DFT results

compound	case	method	remark	shortest Ti-Al distance from the solute [Å]	shortest Ti-Ti distance from the solute [Å]	Hirshfeld magnetic moment of the Ti solute [μB]	Voronoi volume of the Ti solute [Å³]
Ti substituting for Sc at the coincidence interface of Al3Sc(111) with Ti(0001)	lowest-energy site, 1 solute per 0.87 nm², 1:4 coincidence of surface cells, 0° rotation, Ti strained -1.6% and -1.6%	r²SCAN	an idealized interface, with no sites tried inside the Ti	2.78	2.99	0.00	16.7